Formula, Space group, Theory, Result
C14H18CuMo4N10O13, "P-1, #2", r2SCAN+rVV10, elastic constant (C11) 67.7 GPa; elastic constant (C12) 33.6 GPa; elastic constant (C13) 14.5 GPa; elastic constant (C22) 60.0 GPa; elastic constant (C23) 12.4 GPa; elastic constant (C33) 58.4 GPa
CaMnFeC2, "I-4m2, #119", DFT (r2SCAN), nearest neighbours (Fe–C) 1.95 Å; nearest neighbours (Mn–C) 1.95 Å; nearest neighbours (Ca–C) 2.92 Å